Calculated properties

The (110) surface plane of TiFeCoGa [No. 216] (4.1 Å thin film) was studied in r²SCAN+SOC (remark: doubtful), where its E_surf equals 2.10 J m-2.
The (001) surface plane of MgB2C2 [No. 58] (9.7 Å thin film) was studied in mBEEF, where its EA equals 3.56 eV.
Within r²SCAN, the (110) surface plane of Ta2CN [No. 36] (12.4 Å thin film) is found to have a workfunction of 2.95 eV.
Within PBEsol, indium substituting for tin (6-fold site) in Sn4SbP2 [No. 166] (substituted fraction x = 1/16) is found to have a substitution energy of 0.02 eV.